Simulation summary

crystal  symmetry  method  result
HfPd2In  Fm-3m, no. 225  PET-OMat-S (machine-learned potential)  formation energy from the elements -0.7 eV atom⁻¹
BaHfAs2O8  C2/m, no. 12  MACE-MPA-0 (machine-learned potential)  incompressibility 52 GPa